Calculated properties

Task: estimate the DFT (LDA) result for the (011) surface of MnP-type IrSi (Pnma).
Answer: γ_surf 1.87 J m-2

Task: estimate the DFT (PBEsol) result for Ir2Hf (Cmmm).
Answer: calculated density 19.82 g/cm3, energy relative to the most stable decomposition products -14 meV/atom and electronic DOS g(EF) 0.60 per eV per atom

Q: What does DFT (r2SCAN) give for CoLa3 (Pnma)?
A: The highest magnetic moment on any atom is 0.08 μ_B, the saturation magnetisation μ_0M_s is 0.04 T and the absolute spin polarisation at the Fermi level is 25 %.

Task: estimate the DFT (r2SCAN) result for the Ir3TiMg2 (132) surface (Cmmm).
Answer: γ_surf 2.28 J m-2

Q: What does r2SCAN+rVV10 give for IrUSi (Pnma)?
A: The volume per atom is 18.1 Å3/atom.

Q: What does DFT (r2SCAN) give for ordered CdTe0.75Se0.25 (Pmm2)?
A: The volume per atom is 33.5 Å3/atom.

Q: What does r2SCAN+rVV10 give for Sb3Te2 (R-3m)?
A: The net spin moment is 0.00 μB/atom.

Task: estimate the DFT (r2SCAN) result for Pt3Zr7 (P63mc).
Answer: calculated density 9.39 g/cm3, energy relative to the most stable decomposition products 6 meV/atom, cohesive energy (E_coh) 6.43 eV atom⁻¹ and electronic DOS g(EF) 1.04 per eV per atom

Q: What does DFT (r2SCAN) give for Zn2AgTlS4 (I-42m)?
A: The donor level depth EC − ED (hydrogenic model) is 13.9 meV, the donor Bohr radius is 43.9 Å and the static permittivity εs in the screened Coulomb potential of a point charge is 11.7.

Task: estimate the r2SCAN+D4 result for Bi8Te3 (R-3m).
Answer: K0 32 GPa

Task: estimate the DFT (r2SCAN) result for ordered Ge0.125Si0.875V2O7 (R-3).
Answer: volume per atom 13.6 Å3/atom

Q: What does DFT (r2SCAN) give for GaAg2Sr (Pnma)?
A: The volume per atom is 22.6 Å3/atom.

Task: estimate the DFT (r2SCAN) result for AlCuMgLi (F-43m).
Answer: rigidity modulus 33.6 GPa and modulus of elasticity in tension 85.6 GPa

Task: estimate the r2SCAN+rVV10 result for Y2CH2 (P-3m1).
Answer: rigidity modulus 72 GPa and modulus of elasticity in tension 174 GPa

Q: What does hybrid DFT (HSE06) give for ordered Ba0.875Ca0.125W2O9Te (Cm)?
A: The calculated band gap is 4.22 eV.

Q: What does DFT (r2SCAN) give for Co2Ca2Br (P63/mmc) (remark: the magnetic order is undecided)?
A: The highest magnetic moment on any atom is 1.62 μ_B, the saturation magnetisation μ_0M_s is 0.24 T, the absolute spin polarisation at the Fermi level is 2 % and the energy by which FM order is favored over the best competing order is 1 meV per magnetic atom.